Computed values

At the PBEsol on HSE06 geometries level, Au on Si's site next to interstitial H in diamond cubic Si [Fd-3m] (charge +1, spin 1/2, about C1 symmetry, nucleus: Si with 4 Si at 2.35 to 2.36 Å, 3.78 Å from the atom with the most spin) shows a net spin within the atom's Voronoi cell of 0.027 electrons.
At the r2SCAN on HSE06 geometries level, the V(C)–V(Si) complex in 4H-SiC [P6_3mc] (4H polytype, charge 0, spin 1, on the hexagonal site of Si and the quasi-cubic site of C, about Cs symmetry, nucleus: Si with 4 C at 1.83 to 1.91 Å, 1.83 Å from the atom with the most spin, mean of 2 alike, the highest in isotropic coupling's size of 3 such) (remark: the ground state is unsure) shows a net spin within the atom's Voronoi cell of 0.004 electrons.